First-principles data

PBEsol on r2SCAN+rVV10 geometries predicts that a free-standing (110) film of 6 cation layers cut from rutile (P42/mnm) TiO2 (2×1 cell, bare, doped with 1 Hf for Ti per 38 Å² cell, dopants in the second cation layer) (remark: not checked against measurements) has a solution energy (taking up monoclinic HfO2 and giving off rutile TiO2) of 0.519 eV per Hf and a change in E_vac(dopant side) − E_vac(far side) due to doping of 0.27 eV.
r2SCAN+rVV10 gives a free-standing (001) film of 6 cation layers cut from polar orthorhombic (Pca21) ZrO2 (polar axis c, 1×2 cell, with 2 × (OH⁻ added on the positive face and H⁺ added on the negative face), doped with 1 Hf for Zr per 53 Å² cell, dopants in the outermost cation layer at the polarization's negative face) (remark: not checked against measurements) a solution energy (taking up monoclinic HfO2 and giving off monoclinic ZrO2) of 0.059 eV per Hf.